Calculated properties

| Formula | Symmetry | Case | Functional | Remark | Result |
|---|---|---|---|---|---|
| silver bifluoride (11-20) surface | R-3m | 3.7 Å thick layer | HSE03 | - | E_vac − E_CBM 3.42 eV |
| AlFe (1 1 0) surface | Pm-3m | 10.1 Å thick layer | DFT (LDA) | - | electronic density of states near the Fermi level (within about 0.2 eV) 1.073 states/eV per atom; degree of spin polarisation around E_F -53.67 %; highest spin moment of any atom 1.693 Bohr magnetons |
| LiMgN | - | (101) film, about 12 Å thick | DFT-HSE06 | - | theoretical E_g 2.12 eV |
| MoAl5 | C2/c | Ge replacing Al (next to 10 Al and 2 Mo), 1-in-30 replacement | PET-MAD-S 1.6 (machine-learned potential) | - | ΔE_sub 0.71 eV |
| HgPb2SnS4 | P2/m | - | SevenNet-0 (machine-learned potential) | doubtful: the cell and its end members may not have kept one structure | formation energy referenced to the Cmmm phases of Pb3SnS4 and Hg3SnS4 20.17 meV/atom |
| Nb2Se3 (0 1 0) surface | P21/m | 5.2 Å thick layer | DFT-PBE | - | E_vac − E_CBM 4.41 eV |
| CoPtNi (11-20) surface | P3m1 | 3.9 Å thick layer | DFT-PBEsol | - | work function φ 4.94 eV |
| ordered PbSe0.5S0.5 | - | isolated sheet | DFT-PBEsol | doubtful: the cell and its end members may not have kept one structure | alloy formation energy referenced to the corresponding PbSe and PbS sheets 9.753 meV/atom |
| WRuO4 | Cmmm | - | PET-OMAD-S (machine-learned potential) | - | VRH shear modulus G 75.71 GPa; aggregate Young's modulus Y (VRH) 207.2 GPa |
| CoNi3Si8 | Pm-3m | neutral Si vacancy, 24-atom cell, from the pure elements | PW91 | doubtful: it includes the strain energy of another functional's geometry | energy of formation 1.28 eV |
| TiMoN2 (10-10) surface | P-3m1 | 7.3 Å thick layer | DFT-PBE | - | work function φ 3.88 eV |
| ordered Ga0.2Al0.8As (1 0 0) surface | Imm2 | 4.1 Å thick layer | DFT-PBE | - | average nearest-neighbor distance 2.419 Å; slab thickness d between the centres of the outermost atoms 2.522 Å; minimum nearest-neighbour distance 2.415 Å |